Calculated properties

amorphous SiO2 with a surface OH density of 4.1 nm⁻², band of the bend of OH bonded to Si (the highest in wavenumber of 3 such; one mode per cell) at the reacting site before the step O-H* + SiMe3Cl → O-SiMe3* + HCl, cell area 1.5 nm² by r2SCAN+rVV10 (remark: one small patch, and a learned potential made the glass) -> share of the named motion in the band 76 %